## Li6TeS2 [Immm], (101) surface
DD-RSH-CAM, as a correction to r2SCAN results
ionisation energy of the most stable surface (DD-RSH-CAM): 5.06 eV
electron affinity χ calculated with DD-RSH-CAM: 0.98 eV

## tetragonal Ba2 O1 Te1 [P4/nmm, no. 129], (001) slab
DD-RSH-CAM, as a correction to r2SCAN results
ionisation energy of the most stable surface (DD-RSH-CAM): 4.85 eV
electron affinity χ calculated with DD-RSH-CAM: 1.61 eV

## rhombohedral strontium nitride fluoride (Sr2NF) [R-3m, no. 166], (10-14) slab
DD-RSH-CAM, as a correction to r2SCAN results
remark: about 0.6 eV more on a face of like energy
ionisation energy of the most stable surface (DD-RSH-CAM): 3.48 eV
electron affinity χ calculated with DD-RSH-CAM: -0.03 eV